First-principles data

| Formula | Space group | System | Theory | Lowest q = 0 optical phonon frequency ν_opt (minus sign if imaginary) [cm⁻¹] |
|---|---|---|---|---|
| trigonal Ga5In3S3Se5 | P3m1 | +1.5% biaxial strain in the (0001) plane | HSE06+D3(BJ) | 16.03 |